Within r2SCAN meta-GGA, V2Mn3Ga in Cmmm is found to have a shear modulus of 77 GPa and a Young's modulus of 181 GPa.
Within r2SCAN meta-GGA, Ti5VFe4 in P4/mmm is found to have a shear modulus of 99 GPa and a Young's modulus of 249 GPa.
Within r2SCAN meta-GGA, maximum microcline (KAlSi3O8) is found to have a shear modulus of 31 GPa and a Young's modulus of 80 GPa. Experimentally, it has a shear modulus of 28.1 GPa (microcline, single crystal, 298 K). Experimentally, KAlSi3O8 (K-feldspar) has a Young's modulus of 61.9 GPa.
Hf2VAl3 in P6_3/mmc was studied in r2SCAN meta-GGA, where its shear modulus equals 97 GPa and its Young's modulus equals 232 GPa.
Pt5Ge in C2/m was studied in r2SCAN meta-GGA, where its shear modulus equals 45 GPa and its Young's modulus equals 127 GPa.
Within r2SCAN+rVV10, BiInS2 in R-3m is found to have a shear modulus of 23 GPa and a Young's modulus of 58 GPa.
Within r2SCAN meta-GGA, ZrWTc2 in Fm-3m is found to have a shear modulus of 119 GPa and a Young's modulus of 309 GPa.
AgCuHgGeS4 in I-4 was studied in r2SCAN meta-GGA, where its shear modulus equals 22 GPa and its Young's modulus equals 59 GPa.
Within r2SCAN meta-GGA, Y6Ir2O in C2/m is found to have a shear modulus of 29 GPa and a Young's modulus of 75 GPa.
Within r2SCAN meta-GGA, La4MnOS6 in P6_3mc is found to have a shear modulus of 30 GPa and a Young's modulus of 79 GPa.
Y2Hf3N4 in P-3m1 was studied in r2SCAN meta-GGA, where its shear modulus equals 138 GPa and its Young's modulus equals 337 GPa.
Cu2FeF9 in P-3m1 was studied in r2SCAN+U, where its shear modulus equals 57 GPa and its Young's modulus equals 146 GPa.